DFT results

Compound	Symmetry	Theory	Remark	Formation energy per atom [eV atom⁻¹]	observed
Li7O2I3	I4/mmm	WC	-	-1.66	-
Ca3SeSiC2	Cmmm	vdW-DF-C09	-	-0.26	-
Al2S2ClBr	Cm	r²SCAN+D3(BJ)	-	-1.46	-
V3Pd6Zn2Cd	Cmmm	r²SCAN+SOC	doubtful: it includes the strain energy of another functional's geometry	-0.33	-
Ta2NbSi2	P4/mbm	PET-OMAD-S (machine-learned potential)	-	-0.67	-
Ru3AuAl4	Pmmm	DFT-PBEsol	-	-0.66	-
full-Heusler Co2MnSb	-	DFT-r2SCAN	-	-0.19	-
ZnTiO3	Cmc21	SCAN+rVV10	doubtful: it includes the strain energy of another functional's geometry	-2.70	ZnTiO3 (R-3): formation enthalpy -309.1 kcal/mol (298 K)